Simulation summary

compound; system; method; remark; average length of the stretching bonds [Å]
a-SiO₂ (4.1 OH/nm²); "band of the antisymmetric C-H stretch of CH3 bonded to N (the higher in wavenumber of 2 such; 4 modes per cell) at the reacting site before the step O-H* + O-Hf(C5H5)(NMe2)2* → (O)2Hf(C5H5)(NMe2)* + HNMe2 (earlier: HfCp(NMe2)3 binds at O-H and loses NMe2 as HNMe2), 1.5 nm² supercell"; GGA-PBEsol; one small patch, and a learned potential made the glass; 1.105